DFT results

We ran r²SCAN+rVV10 on Mo4 Nb1 W1 (space group P-3m1) and found that its DOS near E_F (about ±0.2 eV) is 0.490 states/eV per atom.
When K1 Ni2 Se2 (space group I4/mmm) (at 12 GPa) is calculated with GGA-PBEsol, the change in cell volume is -15.38 %.
We ran r²SCAN on ordered In0.75Al0.25As0.25Sb0.75 (space group P3m1) and found that its calculated band gap is 0.00 eV.
We ran GGA-PBEsol on Ga1 Mn1 Sn1 (space group I4mm) (remark: not the ground state) and found that its bulk elastic modulus is 80 GPa.
We ran WC on Ag8 Cu1 (space group I4/mmm) (remark: doubtful) and found that its DOS near E_F (about ±0.2 eV) is 0.245 states/eV per atom.
When Cu1 Pt2 Ta1 (space group Pmmm) is calculated with SCAN (remark: doubtful: it includes the strain energy of another functional's geometry), the E_f is -0.64 eV per atom.
We ran HSE on In2 N4 Sn1 Zn1 (space group I-4) and found that its calculated band gap is 0.80 eV.
When Ba3 F8 Ra1 (space group Pm-3m) is calculated with r²SCAN, the directionally averaged hole effective mass (harmonic mean) is 3.036 mₑ, the maximum phonon frequency at Γ (simulation cell) is 317.3 cm⁻¹ and the formation energy referenced to the Fm-3m phases of RaF2 and BaF2 is 2.537 meV atom⁻¹.